Simulation summary

## orthorhombic O3PbRb2 (space group Pnma)
PBEsol results
formation energy from the elements: -1.3 eV/atom

## orthorhombic In2LaY3 (space group Pmc2_1)
MACE-MPA-0 (machine-learned potential) results
formation energy from the elements: -0.4 eV/atom

## monoclinic AgPt2 (space group P2_1/m)
LDA results
remark: doubtful: it includes the strain energy of another functional's geometry
formation energy from the elements: 0.0 eV/atom

## orthorhombic Au2S4SnSr (space group I222)
vdW-DF2 results
remark: doubtful: it includes the strain energy of another functional's geometry
formation energy from the elements: -0.8 eV/atom